Calculated properties

Compound & Functional & Remark & Reaction barrier measured from the adsorbed reactant [eV] \\
\hline
the reaction RuO(EtCp)* → RuO* + (EtCp)* on Ru(10-15) & rev-vdW-DF2 & this method missed its lab check; the barrier may be too low, as DFT didn't follow the whole path & 0.33 \\